DFT results

| Formula | Space group | System | Functional | Remark | Result |
|---|---|---|---|---|---|
| CoBaTeO6 | P312 | - | r²SCANh | - | calculated band-gap energy 2.39 eV |
| Co2FeMn | P4/mmm | - | OFR2 | - | volume 11.2 Å3/atom |
| ZnIr3 | Imm2 | (001) facet | r2SCAN | - | surface formation energy 2.17 J/m2 |
| PbGeS2 | P2_1/c | - | r²SCAN+rVV10 | - | compression modulus 36 GPa |
| ZnSr2N2 | I4/mmm | - | r2SCAN | - | compression modulus 73 GPa |
| Ba2N | R-3m | - | r²SCAN+rVV10 | - | energy barrier for interlayer sliding 0.13 meV Å⁻²; interlayer slip barrier (harder-to-shear interface if there are two) 0.13 meV Å⁻² |
| BeCo2B2 | P4/mbm | - | r2SCAN | - | elongation of the crystal's equilibrium form 1; degree of flatness of the equilibrium particle shape 1.3; ⟨γ⟩_Wulff 1.95 J/m2; formation energy at a particle size of 5 nm -0.148 eV atom⁻¹; ECS sphericity 0.88 |
| CrTaO4 | I41md | - | r2SCAN | - | formation energy per atom -2.85 eV atom⁻¹ |
| Sn2As2Te5 | P-3m1 | - | r²SCAN with spin-orbit coupling | - | E_inv (r2SCAN, negative for inverted bands) -0.06 eV |
| Na4SeO5 | P-1 | - | r2SCAN | with most of the surface rearranged | elongation of the crystal's equilibrium form 1.17; degree of flatness of the equilibrium particle shape 1.047; percentage of total facet area from the dominant form in the equilibrium morphology 24 %; ⟨γ⟩_Wulff 0.62 J/m2; formation energy at a particle size of 5 nm -1.424 eV atom⁻¹; ECS sphericity 0.90 |
| Zn2GeTe4 | I-42m | (101) facet | r²SCAN+rVV10 | - | surface formation energy 0.40 J/m2 |
| AlTeI | Pnma | - | HSE06 | - | calculated band-gap energy 3.02 eV |